First-principles data

RPBE on r²SCAN geometries gives Sc diffusion by exchange with a vacancy in tantalum nitride [P-62m] (on Ta's site, paired with a vacancy of Ta, rich limits set by the pure elements or spontaneous vacancies, ignoring other compounds) (remark: the same calculation in r2SCAN missed its lab check; may not be converged with the cell's size; diffusion in real samples may be far faster) an activation energy of diffusion with equilibrium vacancies (Ta-rich) of 6.14 eV and an activation energy of diffusion with equilibrium vacancies (N-rich) of 4.18 eV.
harmonic transition-state theory on optB88-vdW//rev-vdW-DF2 gives the reaction Rh(MeCp)* + O* → Rh* + cyclo[C(CH3)(O)CHCHCHCH]* on Rh(100) (remark: the same calculation in rev-vdW-DF2 missed its lab check on barriers; the saddle is only one stage's, and another may be higher; DFT didn't follow the whole path) a log10 of the backward rate constant in s⁻¹ (300 °C, per site at unit coverages) of 3.3.